DFT results

With r2SCAN, we obtain for CuMgInTe3 (space group Cm) a shear modulus G of 18 GPa and a Young's modulus (Y) of 47 GPa.
Calculations on Ba24RhMo7O48 (space group P-1) with r2SCAN yield a shear modulus G of 39 GPa and a Young's modulus (Y) of 102 GPa.
Calculations on A15 Mo3Sn (space group Pm-3n) with PBEsol yield a shear modulus G of 112 GPa and a Young's modulus (Y) of 289 GPa.
Calculations on ordered ZnSe0.75S0.25 (space group R3m) with r2SCAN+rVV10 yield a shear modulus G of 31 GPa and a Young's modulus (Y) of 81 GPa.